H-covered Si(001)-2×1 with rebonded SB steps, reaction AsH3(g) + H* → AsH2* + H2(g) (exchange with a surface group; the two bonds swap partners) at a surface Si atom that is rebonded to a step, 4.73 nm² cell | transition-state theory on r2SCAN+rVV10 (remark: not checked against measurements; a lower path may exist) | log10 r (r in s⁻¹ per free site), from the gas phase at 1 Torr and 400 °C: -10.9 | log10 r (r in s⁻¹ per free site), from the gas phase at 1 Torr and 600 °C: -7.7 | log10 r (r in s⁻¹ per free site), from the gas phase at 1 Torr and 800 °C: -5.6 | log10 r (r in s⁻¹ per free site), from the gas phase at 1 Torr and 1000 °C: -4.1 | log10(k/s⁻¹) from the adsorbed state at 400 °C: -3.3